| formula | symmetry | method | result |
|---|---|---|---|
| rhombohedral TcCsF6 | R-3m | r2SCAN | m(Tc) 1.09 Bohr magnetons; m(F) 0.06 Bohr magnetons |
| rhombohedral Mg3La6N | R-3m | r2SCAN | volume 30.3 Å³/atom |